| Formula | Space group | System | Theory | Remark | Result | measured |
|---|---|---|---|---|---|---|
| beta-N4Si3 | P63/m, No. 176 | Mg_Si, charge -2, Cs symmetry, local vibrational mode: the highest of 3, mostly of atoms other than the defect's Mg | PBEsol at r²SCAN's lattice | - | ω_harm 1199 1/cm | - |
| hexagonal La2O3 | - | V_La–V_O pair, charge -1, on the O site with 4 La at 2.37 to 2.45 Å, atom: O with 3 La at 2.28 to 2.33 Å, 2.5 Å from the defect | PBEsol ΔSCF on r²SCAN geometries | such values missed their lab check | O 1s BE shift referenced to the same crystallographic site in the pristine host -0.52 eV; O 1s binding energy minus its site-averaged value in the defect-free lattice -0.39 eV | - |
| Si | Fd-3m, No. 227 | cobalt replacing silicon at the Frank partial dislocation bordering an inserted extra plane, Burgers vector 1/3⟨111⟩, line along ⟨110⟩, fault plane (111), core structure: 5/7 ring, with every atom fourfold, one defect per 15.4 Å of line | HSE06 on r²SCAN geometries | not checked against measurements | thermodynamically stable defect charge state at the core, midgap Fermi level 0.00 e; lowest-formation-energy charge state in the bulk crystal, EF at midgap -1 e; charge transition level ε(+1/0) at the dislocation core, relative to the bulk VBM 0.25 eV; charge transition level ε(+1/0) in the bulk, relative to the VBM 0.16 eV; charge transition level ε(0/-1) in the bulk, relative to the VBM 0.53 eV; charge transition level ε(-1/-2) in the bulk, relative to the VBM 0.93 eV | - |
| gas-phase reaction MgHCl → MgCl + H | - | - | ωB97M(2)//PBE0-D3(BJ) | not checked against measurements | bond dissociation energy at 298 K (as an enthalpy) 281.2 kJ/mol | - |
| C interstitial at the coincidence-site-lattice interface between B20 CoSi(001) and N-terminated TiN(111) | - | A = 1.15 nm² per solute, coincidence lattice of 6:15 surface meshes, azimuthal rotation 0°, TiN strained by 1.5% and -2.4% | r²SCAN | this method missed its lab check; an idealized interface, with no sites tried inside the TiN; may not be fully relaxed; the host has moments that may be an artifact; the interface was relaxed in a higher electronic state | Rice-Wang ΔW_sep per solute, solute retained on the cleaved CoSi surface (< 0 embrittling) 1.20 eV; ΔW_sep/A, solute on the CoSi fracture surface 0.17 J/m^2 | - |
| polar orthorhombic (Pca2_1) ZrO2, Y on 12.5% of cation sites, Ce on 6.25% of cation sites, compensating O vacancies on 3.12% of O sites | - | zero external stress, single Zr26Y4Ce2O62 SQS cell, concerted ferroelectric switching via tetragonal geometry | PBEsol | not checked against measurements; the polar phase is strongly distorted; includes an atom's hop to another site | ferroelectric switching barrier 7.3 meV per formula unit; energy of the switched state relative to the initial state, with the dopant sites unchanged 5.5 meV per formula unit; switched charge density along c divided by two (Ps) 30.2 μC/cm2 | - |
| gas-phase ion-pair formation e⁻ + WF5(OSiMe3) → WF4(OSiMe3)⁺ + F⁻ + e⁻ | - | - | PBE0-D3(BJ)//ωB97X-D3(BJ) | not checked against measurements | Eth (thermochemical, 0 K) 8.98 eV | - |
| polar dissociation of an isolated CoCl(CO) molecule to CoCl⁻ and CO⁺ by electron impact | - | - | PBE0-D3(BJ)//ωB97X-D3(BJ) | not checked against measurements | Eth (thermochemical, 0 K) 14.46 eV | - |
| N2OSi2 | Cmc21, No. 36 | O_N–V_N pair, charge +1, spin 1/2, about C1 symmetry, nucleus: O with 2 Si at 1.70 to 1.71 Å, part of the defect, 4.61 Å from the atom with the most spin | HSE06 | this charge is never the stable one | isotropic ¹⁷O hyperfine constant A_iso -31.7 MHz; A_dip(¹⁷O) (A∥ = A_iso + 2A_dip) -3.61 MHz; electric quadrupole interaction constant eQV_zz/h of O-17 5.73 MHz; quadrupole asymmetry parameter 0.32; spin density integrated over the atom's Voronoi cell 0.030 electrons; net s-electron spin within the atom's projector augmented-wave sphere 0.004 electrons | - |
| GaN (wurtzite), Mg content 16.7% and Si content 16.7% of cation sites | - | (0001) layer biaxially strained by +2%, one Ga32Mg8Si8N48 quasirandom cell, no configurational averaging | r²SCAN | not checked against measurements | c-axis longitudinal speed of sound under open-circuit conditions 8.13 km s⁻¹ | - |
| gas-phase dissociation InCl2(dmp) → InCl2 + dmp | - | dmp: 3-dimethylaminopropyl | PBE0-D3(BJ)//ωB97X-D3(BJ) | not checked against measurements | bond dissociation energy D_0 3.39 eV | - |
| wurtzite AlN | P63mc | Si on N's site, charge +1, spin 1, about Cs symmetry, nucleus: Si with 4 Al at 2.26 to 2.41 Å, part of the defect and with the most spin | HSE06 | the isotropic part lacks core polarization | isotropic ²⁹Si hyperfine parameter A_iso -15.1 MHz; ²⁹Si anisotropic hyperfine parameter b (with A∥ = a + 2b) 37.3 MHz | - |
| amorphous InGaZnO4 with a low mass density of 5.53 g cm⁻³ | - | O atom (neighbours Zn at 1.91 Å (which has 4 O), Zn at 2.04 Å (4 O), In at 2.18 Å (6 O), In at 2.25 Å (5 O)), quenched sample no. 1, free of defects, convolved with a 1 eV broadening function, energies calibrated on the observed peak of ZnO | LAK with a full core hole on r²SCAN geometries | such values missed their lab check; a learned potential made the glass | oxygen K-edge photoabsorption onset (defined by σ reaching 0.25 Mb) 531.71 eV; absorption-weighted mean photon energy ⟨E⟩ at the O K edge from 528 to 548 eV 538.39 eV; position of the 1st of 6 absorption peaks at the O K edge 533.3 eV; O K-edge NEXAFS peak energy (2nd peak out of 6) 535.5 eV; O K-edge XANES peak position (peak 3 of 6) 537.7 eV; position of the 4th of 6 absorption peaks at the O K edge 539.7 eV | - |
| Ta | Im-3m, No. 229 | random distribution of Al on the Ta sublattice, concentration of 12.0 per 100 host sites | r²SCAN on PBEsol geometries | - | approx. Ta share of PDOS(EF) 100 %; approx. Al share of PDOS(EF) 0.0 % | - |
| OH-terminated amorphous SiO2 (4.1 OH nm⁻²) | - | etch step (*O)3SiF + CF4(g) → (*O)2SiF2 + *OCF3 (CF4 breaking the Si-O back bond), 1.45 nm² slab cell, reaction at the Si with starting bonds of 1.56 Å to F and 1.61, 1.62 and 1.63 Å to O, of which the 1.63 Å one is cleaved | r²SCAN+rVV10 | one patch of a glass that a learned potential made; one site of one small amorphous model; the surface is metastable, as it has a lower form; charges from the smooth valence density | total Bader charge of the gas-derived atoms at the transition state 0.01 e; net charge of the gas-derived atoms from Bader analysis of the adsorbed product state -0.29 e | - |
| bulk GaAs (F-43m) in which 3.7% of the arsenic sites are occupied by oxygen (impurity density 8.1×10²⁰ cm⁻³) | - | periodic neutral impurities, r2SCAN lattice of the undoped host, spin-orbit coupling neglected | HSE06 on r²SCAN geometries | not checked against measurements; its carriers are neither clearly free nor bound | conduction band energy at the L point with respect to the CBM in the pristine host 0.405 eV | - |
| gaseous TaCl5(NMe3) | - | name: pentachloro(trimethylamine)tantalum | ωB97X-D3(BJ) | - | Hirshfeld atomic charge of Ta 0.57 e; minimum Hirshfeld charge on a single Cl atom -0.16 e; Hirshfeld charge of the most positive chlorine atom -0.11 e; Hirshfeld charge on the trimethylamine ligand 0.20 e | - |
| single Ta adatom on θ-TaN(0001), with a full layer of NH in the places of the next N | - | allowing chemical reaction with the surface | PBEsol | the same calculation in r2SCAN+rVV10 missed its lab check; it reacts with the surface, and a lower structure may well be missing; an idealized termination | E_bind vs. free atom (> 0 if bound) 8.95 eV | - |
| the reaction CHCHO* → C2H2* + O* on W(110) | - | - | harmonic transition-state theory on RPBE//rev-vdW-DF2 | - | log10(kf/s⁻¹) at 200 °C 10.7; log10(kf/s⁻¹) at 300 °C 11.1; log10(kf/s⁻¹) at 400 °C 11.4; log10 of the reverse rate constant in s⁻¹ at 300 °C, per site at unit coverages -11.8 | - |
| SiO⁻ formation by electron attachment to gas-phase SiO2 with loss of a neutral oxygen atom | - | - | B2GP-PLYP-D3(BJ)//ωB97X-D3(BJ) | not checked against measurements | Eth (thermochemical, 0 K) 4.31 eV | - |
| the gas-phase reaction HfCp2Cl2 + cyclo[NHSiH2NHSiH2] → Hf(NHSiH2NHSiH2Cl)Cp2Cl | - | second reactant: a molecular model of a silazane ring of two Si; surface modeled: silicon nitride | transition-state theory with Eckart tunneling on ωB97M-V//ωB97X-D3(BJ) | not checked against measurements; a structure keeps a stray imaginary mode | log10(k∞/k_coll) at 100 °C -9.2; log10(k∞/k_coll) at 200 °C -8.8; log10(k∞/k_coll) at 300 °C -8.5; log10(k∞/k_coll) at 400 °C -8.3 | - |
| dissociation step *AlH(CH3)Cl → *AlHCl + *CH3 on the (110) facet of IrAl terminated by both Al and Ir | - | - | optB88-vdW//rev-vdW-DF2 | the same calculation in rev-vdW-DF2 missed its lab check; a bond is so stretched that an adsorbate may be little more than its pieces | Ea from the adsorbed reactant 0.85 eV | - |
| SiI adsorbed on Si-terminated C54-TiSi2(111) | - | - | optB88-vdW//rev-vdW-DF2 | the same calculation in rev-vdW-DF2 missed its lab check | formation energy (gas-phase references: SiH4, HI, H2) -0.99 eV | - |
| H-covered Si(001)-2×1, with one P atom just under the site | - | reaction GeH4(g) + H* → GeH3* + H2(g) (exchange with a surface group; the molecule's Ge atom gives one of its own H atoms to the leaving group, and takes the surface's) at a surface Si atom, 2.36 nm² cell | r²SCAN+rVV10 | not checked against measurements | energy of adsorption before reaction, with negative values for bound states -0.19 eV; ΔE_rxn from the separated reactants to the separated products, at the most favourable site found -0.29 eV | - |
| amorphous phase of In-Ga-Zn-O with 1:1:2 cation stoichiometry | - | O atom (bonded to 1 In, 2 Ga and 1 Zn at 1.94 to 2.22 Å), non-defective cell, melt-quench realization 1 | r²SCAN with semicore states | such values missed their lab check; a learned potential made the glass | ¹⁷O NMR quadrupolar coupling parameter C_Q -1.43 MHz | - |
| gas-phase reaction ZrCl(OiPr)3 → Zr(OiPr)3 + Cl | - | - | ωB97M-V//PBE0-D3(BJ) | not checked against measurements | bond dissociation energy at 298 K (as an enthalpy) 511.1 kJ/mol; Gibbs free energy of reaction at 298 K and 1 bar 464 kJ/mol; Gibbs free energy of reaction at 500 K and 1 bar 431 kJ/mol; Gibbs free energy of reaction at 700 K and 1 bar 398 kJ/mol | - |
| the gas-phase dissociative ionization e⁻ + SeMe(iPr) → Se(iPr) + CH3⁺ + 2 e⁻ | - | - | PBE0-D3(BJ)//ωB97X-D3(BJ) | not checked against measurements | Eth (thermochemical, 0 K) 12.62 eV | - |
| gaseous dicobalt hexacarbonyl tert-butylacetylene (CCTBA) | - | C atom (bonded to O and Co; one of 6 alike), free molecule | r²SCAN ΔSCF on r²SCAN+rVV10 geometries | - | C 1s XPS binding energy on the vacuum scale with single-line experimental calibration 293.16 eV; carbon 1s core-electron binding energy shift (ΔCEBE) from C bonded to 4 H in gaseous CH4 2.32 eV; ΔBE_initial(C 1s) vs. C bonded to 4 H in CH4(g) 3.94 eV; screening term in ΔEB(C 1s) relative to C bound to 4 H in CH4(g) -1.62 eV | - |
| AlB2-type B2Nb | P6/mmm, No. 191 | - | optB88-vdW//rev-vdW-DF2 | not checked against measurements | formation energy from the elements -0.68 eV atom⁻¹ | formation enthalpy -60 kcal/mol, or -0.867 eV/atom (298 K) |
| the gas-phase reaction [Mo(OMe)4]2 → 2 Mo(OMe)4 | - | - | a collision-limit estimate on ωB97M-V//PBE0-D3(BJ) | not checked against measurements; spin-contaminated; a ground state's spin is unsure | log₁₀ of the upper-bound high-pressure-limit rate coefficient in s⁻¹ at 200 °C -1.3; log₁₀ of the upper-bound high-pressure-limit rate coefficient in s⁻¹ at 300 °C 2.2; log₁₀ of the upper-bound high-pressure-limit rate coefficient in s⁻¹ at 400 °C 4.5 | - |
| loss of one H atom from adsorbed MoHO2I to the Mo(110) surface, leaving MoO2I* and H* | - | - | optB88-vdW//rev-vdW-DF2 | this method puts whole depositions too far uphill; a bond is so stretched that an adsorbate may be little more than its pieces | reaction energy E_rxn, non-interacting separate adsorbates -0.27 eV | - |
| (111) SrTiO3/CaHfO3 perovskite SL | - | 3 and 1 cation planes in turn, stress-free, space group R3, pseudocubic axes a ≤ b ≤ c | r²SCAN+rVV10 | not checked against measurements | cell parameter a 3.930 Å; b lattice parameter 3.930 Å; cell parameter along the c axis 3.930 Å; V/Z 60.69 Å³; avg. ∠M–X–M (X = anion linking MX₆ octahedra) 163.4 deg; max. cell-angle deviation from 90° 0.1 deg | - |